Simulation summary

* In3Te(110) [#123], 13.9 Å film: r2SCAN+SOC vacuum work function 4.09 eV
* Zr3Fe2Au [P4/mmm], (101) surface, 8.9 Å film: MACE-MPA-0 (machine-learned potential) surface formation energy 1.83 J/m²
* Ga3Al4P6As [#8], Si-for-Ga substitution (site 1 of 3), 1 in 9: DFT-PBEsol ΔE_sub 1.27 eV
* LiMgCl2Br(001) [#11], 9.0 Å film: rVV10 EA 3.34 eV